Computed values

According to B3LYP-D4/C-PCM, the first transition state in the aqueous cleavage of the Si-C bond of SiF3-CH2Si(OH)3 (a cluster model of SiC or SiCO) by HF (3 further explicit waters, etchant at 1 mol/L, associative path; at this point: Si-F forms and H transfer) has a length of the Si–C bond to the leaving group of 1.834 Å, a magnitude of the imaginary vibrational frequency of 233 cm-1, a length of the partially formed Si-F bond of 2.325 Å and an angle between the incoming and leaving groups at the reaction center of 85 degrees.

At the ωB97X-D3(BJ) level, the transition state of the gas-phase ligand exchange SiH(CH3)3 + SiCl(CH3)3 → SiHCl(CH3)2 + Si(CH3)4 (singlet path, step 2 of 2) shows a Si-C internuclear distance for the bond formed in going from reactants to products of 1.93 Å and a bond order (Mayer) of the Si–C bond formed on going from reactants to products of 0.92.

At the B3LYP-D4/C-PCM level, the third transition state in the aqueous cleavage of the Si-C bond of SiF3-CH2NH2 (a cluster model of a low-k film, as made or after a plasma) by F⁻ (3 further explicit waters, etchant at 1 mol/L, associative path; at this point: Si-C breaks and 3 H transfers) shows a length of the Si–C bond to the leaving group of 2.905 Å and a magnitude of the imaginary vibrational frequency of 260 cm-1.

According to B3LYP-D4/C-PCM, the second transition state in the aqueous cleavage of the Si-C bond of Si(OH)2F-CH2SiH3 (a cluster model of SiC or SiCO) by NH2O⁻ (3 further explicit waters, etchant at 1 mol/L, associative path; at this point: Si-O forms) has a length of the Si–C bond to the leaving group of 1.920 Å, a magnitude of the imaginary vibrational frequency of 86 cm-1, a length of the partially formed Si-O bond of 2.283 Å and an angle between the incoming and leaving groups at the reaction center of 175 degrees.

At the B3LYP-D4/C-PCM level, the first transition state in the aqueous cleavage of the Si-C bond of Si(OH)3-CF3 (a cluster model of a low-k film, as made or after a plasma) by water (3 further explicit waters, in pure water, associative path; at this point: Si-O forms) shows a length of the Si–C bond to the leaving group of 1.948 Å, a magnitude of the imaginary vibrational frequency of 100 cm-1, a length of the partially formed Si-O bond of 2.389 Å and an angle between the incoming and leaving groups at the reaction center of 176 degrees.

According to ωB97X-D3(BJ), the transition state of the gas-phase reaction Ru(EtCp)(dmpd) + Si(NH2)4 → Ru(dmpd)(NH2) + Si(NH2)3(cyclo[C(CH2CH3)CHCHCHCH]) (singlet path, step 1 of 2; second reactant: a molecular model of an amino group; surface modeled: silicon nitride; dmpd: 2,4-dimethylpentadienyl) (remark: another of the model's groups binds in the highest saddle, which may lie too low) has a Si-C internuclear distance for the bond formed in going from reactants to products of 2.07 Å and a bond order (Mayer) of the Si–C bond formed on going from reactants to products of 0.77.

At the B3LYP-D4/C-PCM level, the second transition state in the aqueous cleavage of the Si-C bond of SiF3-CH2OH (a cluster model of a low-k film, as made or after a plasma) by OH⁻ (3 further explicit waters, etchant at 1 mol/L, associative path; at this point: Si-O forms, Si-C breaks and H transfer) shows a length of the Si–C bond to the leaving group of 2.265 Å, a magnitude of the imaginary vibrational frequency of 1497 cm-1, a length of the partially formed Si-O bond of 1.854 Å and an angle between the incoming and leaving groups at the reaction center of 77 degrees.

According to ωB97X-D3(BJ), an intermediate of the gas-phase ligand exchange Pt(CH2CHCH2)2 + SiH3N(CH3)2 → Pt(CH2CHCH2)(N(CH3)2) + SiH3CH2CHCH2 (singlet, with both the old and the new bonds) has a Si-C internuclear distance for the bond formed in going from reactants to products of 1.91 Å and a bond order (Mayer) of the Si–C bond formed on going from reactants to products of 0.97.

At the ωB97X-D3(BJ) level, the reactant complex of the gas-phase protolysis Si(CH3)2(N(CH3)2)(OH) + H2O → Si(CH3)(N(CH3)2)(OH)2 + CH4 (singlet) shows a r(Si–C) of the scissile bond of 1.86 Å, a silicon-carbon bond order from Mayer analysis for the bond that the reaction breaks of 1.15, a r(H–O) of the scissile bond of 0.99 Å, a hydrogen-oxygen bond order from Mayer analysis for the bond that the reaction breaks of 0.97, a Si-O internuclear distance for the bond formed in going from reactants to products of 3.26 Å and a bond order (Mayer) of the Si–O bond formed on going from reactants to products of 0.02.

At the ωB97X-D3(BJ) level, an intermediate of the gas-phase silylation Pt(CH3)2(cod) + Si2Cl6 → Pt(SiCl3)(CH3)(cod) + SiCl3CH3 (singlet, whose only reacting bonds are the old Pt-C and the new Pt-Si; cod: 1,5-cyclooctadiene) shows a Si-C internuclear distance for the bond formed in going from reactants to products of 2.87 Å and a bond order (Mayer) of the Si–C bond formed on going from reactants to products of 0.06.